First-principles data

r2SCAN with hybrid band edges predicts that the GaN/Ca0.8Hf0.2O1.2 interface (remark: a learned potential made the glass) has a VBO (hole barrier) of 0.716 eV.
dielectric-dependent PBE0 predicts that the 4H-SiC/La0.6Al0.4O0.91N0.39 interface (remark: a learned potential made the glass) has a calculated band gap of the dielectric of 3.859 eV.
r2SCAN+rVV10 predicts that ML SnSe2/Hf(0001) (remark: the sheet didn't stay whole) has a work per unit area to rigidly separate the interface of 6.664 J m⁻², an interlayer distance of 1.915 Å, a WF of the contact of 4.572 eV and a VL shift on addition of the two-dimensional layer of 1.179 eV.
HSE06 with r2SCAN's spin-orbit shift gives PtSeTe on MoSeTe a calculated band gap of MoSeTe of 1.592 eV and a calculated band gap of PtSeTe of 1.131 eV.
r2SCAN+rVV10 predicts that NaCl-type ErAs(100) on orthorhombic KNbO3(100) has a shortest film–substrate distance of 2.29 Å and a dipole-induced potential shift at the interface of 1.92 eV.
r2SCAN+rVV10 gives trigonal Sb2Te(0001) on rhombohedral RbLaS2(0001) (remark: this method failed a lab check: work of separation) a W_sep of 0.22 J m⁻².
r2SCAN with HSE06 band edges gives a film of Nb3Ge on In2AsP(001) (remark: this method failed its lab check) an n-SBH of 0.10 eV and a p-SBH of 0.65 eV.
r2SCAN+rVV10 gives Al(111) on an O-terminated delafossite-structured PtCoO2(0001) substrate (remark: this method failed its lab check) a W_sep of 4.24 J m⁻², a work of adhesion Wad (at most 2γ_metal) of 2.06 J m⁻² and a Young–Dupré contact angle of 0 deg.
r2SCAN+rVV10 gives Ag(001) on a TiSi2(001) (C49 type) substrate a W_sep of 2.18 J m⁻², a work of adhesion Wad (at most 2γ_metal) of 2.18 J m⁻², a Young–Dupré contact angle of 47 deg and an interfacial distance of 2.00 Å.
r2SCAN+rVV10 predicts that Cmcm ZrGe2(001) on C2/m As2Te3(001) (remark: this method failed a lab check: work of separation) has a W_sep of 1.16 J m⁻².
r2SCAN gives Mg substituting for Al or Ga at the AlAs/GaAs(001) interface (0.78×10¹⁴ atoms/cm²) an impurity segregation energy (interface minus bulk GaAs) of 0.03 eV and an impurity segregation energy (interface minus bulk AlAs) of -0.11 eV.
r2SCAN predicts that Se in place of Si at the interface of SiO2 on Si(001), abrupt model (0.42×10¹⁴ per cm²) (remark: another sort of site lies lower; an idealized interface; this method failed its lab check) has a dopant segregation energy (interface minus Si bulk) of 0.12 eV and a ΔV_dopant (electron energy, SiO2 − Si) of -0.44 eV.
r2SCAN+rVV10 predicts that cubic La2O3(110) on cubic ZnGa2O4(110) has a W_sep of 1.36 J m⁻², a shortest film–substrate distance of 1.86 Å and a dipole-induced potential shift at the interface of -2.18 eV.
HSE06 + spin-orbit coupling gives the Al0.5625Ga0.4375P/Al0.6875Ga0.3125P heterojunction, pseudomorphic on GaP(001) a conduction band discontinuity ΔEc (positive if higher in Al0.6875Ga0.3125P) of -0.076 eV, a valence band discontinuity ΔEv (positive if higher in Al0.5625Ga0.4375P) of 0.068 eV, a calculated band gap of Al0.5625Ga0.4375P of 2.211 eV and a calculated band gap of Al0.6875Ga0.3125P of 2.203 eV.
r2SCAN+rVV10 predicts that cubic GaSb(110) on cubic LaAlO3(110) has a W_sep of 0.56 J m⁻², a shortest film–substrate distance of 1.92 Å and a dipole-induced potential shift at the interface of 0.92 eV.
r2SCAN with HSE06 band edges gives a film of TaRu on GaN(10-10) (remark: this method failed its lab check) an n-SBH of 0.60 eV and a p-SBH of 2.55 eV.